Computed values

Within HSE06+D3(BJ), Sn₄TeS₇ (P3m1) (biaxially strained by +3% in the (0001) plane) (remark: doubtful) is found to have a hole effective mass mh* harmonically averaged over directions of 3.837 m_e. Within r²SCAN, ZrSnS₂Se₂ (Cm) (remark: doubtful: the gap is so narrow that the bands may be inverted) is found to have a hole effective mass mh* harmonically averaged over directions of 0.575 m_e. Within GGA-PBEsol, MgIn₂GeN₄ (I4̄2m) is found to have a hole effective mass mh* harmonically averaged over directions of 0.271 m_e, an isotropic shear modulus μ (Hill approximation) of 65.56 GPa, a polycrystalline Young's modulus (Hill) of 170.8 GPa, an elastic stiffness constant C11 of 203.5 GPa and an elastic stiffness constant C12 of 110.8 GPa. Sr₄PbSnS₆ (C2/m) was studied in EV93 (remark: doubtful), where its hole effective mass mh* harmonically averaged over directions equals 0.487 m_e. Ag4SiGeS6 (Cm) was studied in DFT-LDA, where its hole effective mass mh* harmonically averaged over directions equals 0.897 m_e. Within SOGGA11, Lu₆TeO₁₂ (R3̄) is found to have a hole effective mass mh* harmonically averaged over directions of 2.459 m_e. Within r²SCAN, Cu2SiSe3 (Cc) (+0.75% biaxial strain in the (010) plane) is found to have a hole effective mass mh* harmonically averaged over directions of 0.303 m_e, a total energy per atom referenced to zero strain of 0.862 meV atom⁻¹ and an average of the two in-plane principal stresses (tension taken as positive) of 0.974 GPa. K₂BaCd₂S₄ (C2/m) was studied in GGA-PBEsol (remark: doubtful), where its hole effective mass mh* harmonically averaged over directions equals 1.054 m_e. C7BrF4N (Pna21) (at 4 GPa) was studied in DFT-LDA, where its hole effective mass mh* harmonically averaged over directions equals 2.610 m_e. LuSiO (R3̄m) was studied in GGA-PBEsol, where its hole effective mass mh* harmonically averaged over directions equals 0.544 m_e, its isotropic shear modulus μ (Hill approximation) equals 71.96 GPa, its polycrystalline Young's modulus (Hill) equals 179.4 GPa, its elastic stiffness constant C11 equals 220.7 GPa and its elastic stiffness constant C12 equals 89.20 GPa. H₃CdSI₃ (P1) was studied in r2SCAN+D3(BJ) (remark: doubtful), where its hole effective mass mh* harmonically averaged over directions equals 0.820 m_e. Be₂Zn₃S₅ (R3m) (using the Be₂Zn₃Se₅ cell parameters) was studied in r2SCAN+D4, where its hole effective mass mh* harmonically averaged over directions equals 0.529 m_e. β-SrGeP₂O₈ was studied in GGA-PBEsol (remark: doubtful), where its hole effective mass mh* harmonically averaged over directions equals 1.925 m_e. Within MS0, Sr₃Al₂O₆ (tristrontium aluminate) (I4/mmm) (biaxially strained by -2.4% in the (100) plane) is found to have a hole effective mass mh* harmonically averaged over directions of 1.095 m_e. CdN₄H₈Cl₂ (C2/m) was studied in LAK (remark: doubtful), where its hole effective mass mh* harmonically averaged over directions equals 1.878 m_e. CuPt-ordered Ga₂PAs (under 1.5 GPa pressure) was studied in r²SCAN, where its hole effective mass mh* harmonically averaged over directions equals 0.182 m_e. ZnGa₂SnO₆ (R3) was studied in r²SCAN, where its hole effective mass mh* harmonically averaged over directions equals 1.977 m_e and its median optical transition energy equals 9.826 eV. KSbSeTe (R3m) was studied in LAK (remark: doubtful), where its hole effective mass mh* harmonically averaged over directions equals 1.217 m_e. C4H12Br4FeP (F-43m) (at 2 GPa) was studied in HSE06+D3, where its hole effective mass mh* harmonically averaged over directions equals 0.885 m_e and its maximum spin magnetic moment on a single atom equals 3.930 μB. Within rVV10, C₂H₆Hg₂O₆S₂ (C2/c) (under 4.5 GPa pressure) (remark: doubtful) is found to have a hole effective mass mh* harmonically averaged over directions of 1.657 m_e. C20H10N4O2 (P-1) (at 4 GPa) was studied in rVV10, where its hole effective mass mh* harmonically averaged over directions equals 2.296 m_e. Fr₂KInCl₆ (Fm3̄m) was studied in r²SCAN (remark: doubtful), where its hole effective mass mh* harmonically averaged over directions equals 2.371 m_e. GaAlSe₃ (Cmc2₁) was studied in r2SCAN+D3(BJ), where its hole effective mass mh* harmonically averaged over directions equals 0.617 m_e. Within LDA+U, SrSnTi₂O₆ (R3) is found to have a hole effective mass mh* harmonically averaged over directions of 0.993 m_e. KAsHf₂O₆ (Amm2) (under 9 GPa pressure) was studied in GGA-PBEsol, where its hole effective mass mh* harmonically averaged over directions equals 1.743 m_e. Within r2SCAN+D3(BJ), SrAt₂ (strontium astatide) (P3̄m1) is found to have a hole effective mass mh* harmonically averaged over directions of 0.583 m_e, an isotropic shear modulus μ (Hill approximation) of 5.83 GPa, a polycrystalline Young's modulus (Hill) of 14.92 GPa, an elastic stiffness constant C11 of 23.26 GPa and an elastic stiffness constant C12 of 6.77 GPa. Within MGGAC, AuInS₂ (P4₂/m) (remark: doubtful) is found to have a hole effective mass mh* harmonically averaged over directions of 1.592 m_e. AgScF₄ (P4/mmm) was studied in DFT-LDA (remark: doubtful), where its hole effective mass mh* harmonically averaged over directions equals 4.120 m_e. Within rev-vdW-DF2, HgN₃ (mercury(I) azide) (P2₁/c) (under 1.5 GPa pressure) is found to have a hole effective mass mh* harmonically averaged over directions of 0.652 m_e. RbAuF₆ (R3̄m) was studied in GGA-PBEsol (remark: doubtful: two programs disagree under PBEsol), where its hole effective mass mh* harmonically averaged over directions equals 4.044 m_e. Cd₂STe (I4̄2d) was studied in r²SCAN, where its hole effective mass mh* harmonically averaged over directions equals 0.284 m_e. Within GGA-PBEsol, Sr₂V₂O₇ (distrontium divanadate) (Cmcm) (using the Sr₂Ta₂O₇ cell parameters) (remark: doubtful) is found to have a hole effective mass mh* harmonically averaged over directions of 3.013 m_e.